Compound; Theory; Remark; Segregation energy from the same defect in bulk RhAl (negative if bound) [eV]
diffusion of the pair of substitutional Ru and a vacancy on Rh sites along the Σ5 (310)[001] symmetric tilt grain boundary in CsCl-type RhAl; GGA-PBEsol; not checked against measurements; -0.18